When ordered Hg₀.₄Zn₀.₆S (100) (Imm2) (5.9 Å film) is calculated with HISS+SOC, the calculated E_gap is 3.08 eV.

When rutile CrO₂ (100) (4.4 Å film) is calculated with DFT (PBEsol), the calculated E_gap is 0.00 eV.

When NbSe₂Cl₂ (P-1) is calculated with DFT-LDA, the calculated E_gap is 0.96 eV.

We ran HSE06 hybrid DFT on ordered In₀.₂Al₀.₈Sb (Imm2) and found that its calculated E_gap is 1.63 eV.

We ran LC-ωPBE on SrPbSSe (R3m) and found that its calculated E_gap is 6.50 eV.

When orthorhombic MnCoGe (010) (7.4 Å film) is calculated with HSE06 hybrid DFT, the calculated E_gap is 0.00 eV.

When Ti₂Pt₂Pd (100) (P4/mbm) (14.6 Å film) is calculated with HSE06 hybrid DFT, the calculated E_gap is 0.00 eV.

When Sc₂HfCu (110) (P4/mmm) (4.4 Å film) is calculated with HSEsol+SOC, the calculated E_gap is 0.00 eV.

We ran r2SCAN meta-GGA on Ag₄Al₃ (100) (Immm) (4.6 Å film) and found that its calculated E_gap is 0.00 eV.

We ran HISS on Pd₄Ni₄Pt (I4/mmm) and found that its calculated E_gap is 0.00 eV.

When AcBr₂I (Cmcm) is calculated with HSE06 hybrid DFT, the calculated E_gap is 3.78 eV.

When Cu₃In (100) (I4/mmm) (9.5 Å film) is calculated with HSE06 hybrid DFT, the calculated E_gap is 0.00 eV.

When NiF₃ (11-20) (R-3) (12.0 Å film) is calculated with r2SCAN meta-GGA, the calculated E_gap is 0.00 eV.

We ran HLE17 on KIrTeSe (C2/m) and found that its calculated E_gap is 1.19 eV.

We ran PBEsol+DMFT on the (10-10) surface of Ti5Ru (P63/mmc) (9.4 Å film) and found that its calculated E_gap is 0.00 eV.

When the (110) surface of HfTi2C2N (I4mm) (6.6 Å film) is calculated with HSE03+SOC, the calculated E_gap is 0.00 eV.